Computed values

With GGA-PBE, we obtain for a N$_{O}$ center (site 1 of 8) in Cr$_3$MoO$_8$ in Pm, #6 (6.25% N) (remark: doubtful: the cells may differ in a second way, such as a distortion that only some of them made, so their differences needn't come from the stated change) a cell parameter a of 4.879 angstrom, a length of lattice vector b of 2.905 angstrom, a unit-cell edge length c of 9.413 angstrom, an average bond length at the dopant site (3 nearest neighbors) of 1.858 angstrom and an atomic volume change ΔΩ/Ω$_0$ of -0.579 %.

Calculations on ordered Sn$_{0.5}$Ge$_{0.5}$ in Imm2, #44 with GGA-PBE yield a cell parameter a of 4.393 angstrom, a length of lattice vector b of 13.13 angstrom, a unit-cell edge length c of 6.229 angstrom, a mass per unit volume of 5.307 g/cc, a mean nearest-neighbor separation of 2.598 angstrom and a closest contact distance among atoms other than hydrogen of 2.504 angstrom.